Calculated properties

Compound, Symmetry, Case, Theory, Remark, Result
rutile TiO2 supercell (8 formula units) containing 1 oxygen vacancy and 2 Al substituting for Ti, -, "lowest arrangement found, (101) film clamped to the lattice of IrO2, space group P1, the ideal rutile cell's axes", PBEsol, not checked against measurements; the film keeps a shear from its dopants' order, lattice constant a 4.598 Å; lattice constant b 4.473 Å; lattice constant c 2.954 Å
amorphous gallium zinc oxide with an atomic Ga:Zn ratio of 5:1, -, "O atom (neighbours Ga at 1.81 Å (which has 4 O), Ga at 1.91 Å (3 O), Zn at 1.94 Å (4 O); 3.16 Å from the defect) at an O vacancy (charge 0; the missing O was bonded to 3 Ga; nearest metals Ga at 1.6 Å, Ga at 1.6 Å, Ga at 2.9 Å, Zn at 3.7 Å and Ga at 3.7 Å), 1 eV broadening, energy scale calibrated to ZnO's measured peak", r2SCAN with half a core hole, such values missed their lab check; a learned potential made the glass, onset of the O K-edge absorption (where the cross-section reaches 0.25 Mb) 532.44 eV; centroid of the O K-edge absorption (over 528 to 548 eV) 539.18 eV; peak energy of the O K-edge absorption (1st of 2 peaks) 535.5 eV; peak energy of the O K-edge absorption (2nd of 2 peaks) 538.6 eV
α-quartz silicon(IV) oxide, P3221, "pair made of a substitutional F impurity at the O site and a substitutional Mg impurity at the Si site, in its lowest form at each charge", HSEsol, the supercell may bias an open shell's anisotropy; not checked against measurements, lowest principal value of the elastic dipole (positive if it expands the crystal) (charge 0) -0.3 eV; middle principal value of the elastic dipole (positive if it expands the crystal) (charge 0) 1.9 eV; highest principal value of the elastic dipole (positive if it expands the crystal) (charge 0) 8.4 eV
"4H-SiC(0001), with one OH on each top Si atom", -, "ordered monolayer of the aminosilane C15H35NOSi (O-H* + R-SiMe2(NMe2) → O-SiMe2R* + HNMe2, R = 11-hydroxyundecyl), 2.44 molecules per nm², 1 per cell", r2SCAN+rVV10 on rev-vdW-DF2 geometries, "this kind of calculation missed its lab check; on the hexagonally stacked one of this polytype's two terraces; such changes were mostly too negative; the uncoated slab has two close forms, which differ in work function", "change in work function on coating (the step in the vacuum level, with no band bending) 0.63 eV"
Zn2SnO4 (P4122) with 25% of the Sn sites occupied by Ta (3.1×10²¹ cm⁻³), -, "periodic array of neutral dopants, at the undoped r2SCAN lattice, no spin-orbit coupling", r2SCAN, not checked against measurements, shift of the valence band edge on doping (aligned at the host's cores) -0.127 eV; spectral weight kept by the valence band edge 95 %; share of the valence band edge on Ta 0.4 %; shift of the conduction band edge on doping (aligned at the host's cores) 0.156 eV; spectral weight kept by the conduction band edge 93 %; share of the conduction band edge on Ta 1.8 %
splitting of the silicon model compound SiH(SiH3)2-SiH3 at the Si-Si bond by the HF2⁻ anion in water, -, "no further explicit waters, etchant at 1 mol/L, direct path with no adduct", DLPNO-CCSD(T)/CBS//B3LYP-D4 plus ωB97M-V/SMD solvation, "this method missed its lab check; with so few waters the separated reactants lie too high, so the etchant seems too reactive", "Gibbs energy of the reactant complex relative to the separated reactants (25 °C) 28.5 kJ/mol; Gibbs energy of the first transition state relative to the separated reactants (Si-F forms and Si-Si breaks, 25 °C) 92.0 kJ/mol; Gibbs energy of the intermediate relative to the separated reactants (with the bond broken and a new group on the center, 25 °C) 91.5 kJ/mol; Gibbs energy of the second transition state relative to the separated reactants (H transfer, 25 °C) 92.3 kJ/mol; Gibbs energy of the product complex relative to the separated reactants (25 °C) -53.6 kJ/mol"
the reaction AlBr2Cl* → AlBrCl* + Br* on Al-terminated D023-ZrAl3(110), -, -, optB88-vdW//rev-vdW-DF2, the same calculation in rev-vdW-DF2 missed its lab check, activation barrier from the adsorbed reactant 0.07 eV; energy of the transition state relative to the gas-phase reactant -2.23 eV
single Mo atom on freestanding 1H-MoTe2 monolayer with one Te vacancy in the top Te layer, -, "where it lands from above, in a periodic sheet of 62 atoms", HSE06+rVV10 on r2SCAN+rVV10 geometries, -, highest filled level relative to the vacuum (on the atom's side) -5.08 eV; lowest empty level relative to the vacuum (on the atom's side) -4.13 eV
α-Ga2O3 (R-3c) with Si on 1.56% of the Ga sites (6.5×10²⁰ cm⁻³), -, "periodic array of neutral dopants, at the undoped r2SCAN lattice, no spin-orbit coupling", r2SCAN, the same calculation in HSE06 missed its lab check, optical effective mass along c (undoped host with as many electrons in rigid bands) 0.385 m_e; optical effective mass perpendicular to c (undoped host with as many electrons in rigid bands) 0.368 m_e
Si2CN4, Aea2, Pd on C's site, r2SCAN, this charge state isn't settled, "distance from the Pd atom to its nearest neighbour, N (charge +2) 1.79 Å; displacement of the Pd atom from the lattice site (charge +2) 1.26 Å; distance from the Pd atom to its nearest neighbour, N (charge +1) 1.84 Å; displacement of the Pd atom from the lattice site (charge +1) 1.27 Å; distance from the Pd atom to its nearest neighbour, N (charge 0) 1.81 Å; displacement of the Pd atom from the lattice site (charge 0) 1.11 Å"
bare Mo(110) surface, -, "ordered monolayer of the alcohol C10H5F17O (R-OH → RO* + ½ H2, R = 1H,1H,2H,2H-perfluorodecyl), 2.38 molecules per nm², 1 per cell", optB88-vdW on rev-vdW-DF2 geometries, this kind of calculation missed its lab check; such changes were mostly too negative; noisy by about 0.05 eV, change in work function on coating -0.65 eV
H_i in the interfacial region of HfO2 on Ge(001), -, "7.0 Å into the Ge from interface 1, the upper (001) face of Ge against HfO2, bonded to 2 Ge at charge +1, bonded to 1 Ge at charge -1", r2SCAN, one site in one model; the same calculation in HSE06 missed its lab check, transition level above valence band of Ge (+1/-1) 0.17 eV